## GeSiO4 [I-4, #82], biaxially strained by +2.25% in the (001) plane
GW (G0W0@PBE) results
theoretical smallest direct gap: 7.517 eV